S for Si in the film (site 2, with 8 Ti and 1 Si as neighbours) at a contact of amorphous Ti0.62(Si,Ge)0.38 on Si0.5Ge0.5, sample 4 / PET-MAD (a learned potential, unrelaxed) / E_seg (bulk → site) -2.10 eV
As-on-Si defect in atomic layer 2 (site 1, next to 4 Si atoms) of the Si/amorphous Ti0.50Si0.50 junction, sample 14 / r²SCAN (VASP, relaxed, k points: 4) / E_seg (bulk → site) -0.631 eV / n-SBH change -0.0994 eV / change in volume relative to the undoped structure 0.202 Å³
In-doped a-Ti0.33Si0.67/Si contact (sample 4, dopant on Si site 14 in the film, coordination 6 Ti + 2 Si) / PET-MAD (a learned potential, unrelaxed) / E_seg (bulk → site) 0.0684 eV
Ga-on-Si defect in atomic layer 4 (site 4, next to 4 Si atoms) of the Si/amorphous Ti0.33Si0.67 junction, sample 1 / HSE06 + SOC / E_seg (bulk → site) -0.498 eV / n-SBH change 0.752 eV